Calculations on hydrolysis of the Sn–O bond in the SnO<sub>2</sub> cluster model Sn(OH)<sub>3</sub>-OSn(OH)<sub>3</sub> by H2O in aqueous solution (no further explicit waters, etchant at 1 mol/L, hydrolysis) with LC-ωPBE-D3(BJ)/SMD//B3LYP-D4 (remark: this method missed its lab check; includes the metal's uptake of water; the metal may hold too few waters; forms with a further bridge, which can be much lower, were left out) yield a Gibbs energy of the reactant complex relative to the separated reactants (25 °C) of -10.9 kJ/mol, a Gibbs energy of the transition state relative to the separated reactants (Sn-O breaks, 25 °C) of 26.4 kJ/mol and a Gibbs energy of the product complex relative to the separated reactants (25 °C) of 20.2 kJ/mol.